| formula | case | method | remark | electron affinity [eV] |
|---|---|---|---|---|
| Mg2SnSe6S | freestanding sheet | revPBE | doubtful | 4.43 |
| SnO | freestanding sheet | RPBE | - | 3.05 |
| YI3 | freestanding sheet, on the lattice of SbI3 | LDA | - | 3.94 |
| ScSbSe2Te | freestanding sheet | TPSS | doubtful | 4.10 |
| ZrNCl | freestanding sheet, -2.4% biaxial strain in its plane | WC | - | 4.17 |
| HfSeTe | freestanding sheet, +4.8% biaxial strain in its plane | LDA | doubtful | 4.99 |
| Bi2SSeTe | freestanding sheet, +1.5% biaxial strain in its plane | PBE+D3(BJ) | doubtful | 4.78 |
| ZrSeTe | freestanding sheet | r²SCAN | - | 4.90 |
| WMoTe4 | freestanding sheet, +6% uniaxial strain along a shortest lattice vector | GGA-PBE | - | 4.03 |
| PtS2 | freestanding sheet | GGA-PBE | - | 4.59 |
| CdF2 | freestanding sheet | PBE+D3(BJ) | - | 5.01 |
| Ga2SeS | freestanding sheet | PBE+D3(BJ) | doubtful | 3.72 |
| SnBr2 | freestanding sheet | GGA-PBE | - | 4.17 |
| SnSiCS | freestanding sheet | GGA-PBEsol | doubtful | 3.58 |
| LiSbBr4 | freestanding sheet | LDA | - | 4.83 |
| GeSb2SeTe3 | freestanding sheet | GGA-PBEsol | doubtful | 4.17 |
| WS2 | freestanding sheet, +2% biaxial strain in its plane | rSCAN | - | 4.44 |
| MnI2 | freestanding sheet, +2% uniaxial strain along a shortest lattice vector, other dimensions held | GGA-PBEsol | - | 4.22 |
| TiSSe | freestanding sheet | GGA-PBE | doubtful | 5.71 |
| TiSnS2Se2 | freestanding sheet | GGA-PBE | doubtful | 5.29 |
| Mo2SSe3 | freestanding sheet | GGA-PBEsol | doubtful | 3.73 |
| WMoS3Te | freestanding sheet | r2SCAN+SOC | doubtful | 4.51 |
| GeS | freestanding sheet, +0.5% biaxial strain in its plane | GGA-PBE | doubtful: it relaxed to a cell whose proportions differ from the given one's by over 8% | 3.32 |
| In3Al2GaO6 | freestanding sheet | GGA-PBEsol | doubtful | 4.31 |
| GaSbSTe2 | freestanding sheet | r²SCAN | doubtful | 5.27 |
| GaSe | sheet, -1% biaxial strain in its plane | r²SCAN | - | 3.39 |
| Bi2SeTe2 | sheet | LDA | doubtful | 5.00 |
| MoS2 | freestanding sheet | GGA-PBEsol | - | 4.18 |
| GeSnS2Se2 | sheet | GGA-PBE | - | 5.64 |
| MgO | sheet | r²SCAN | - | 1.68 |
| Sb2Se2Te | sheet | GGA-PBEsol | doubtful | 4.77 |
| BiSb3Se3Te3 | freestanding sheet | rVV10 | doubtful | 4.78 |